Computed values

## MgRh3In2 (P-3m1), (10-10) surface, 11.6 Å film
DFT (PBEsol) results
mean density of states in a window of roughly ±0.2 eV centred on EF: 0.429 states/eV per atom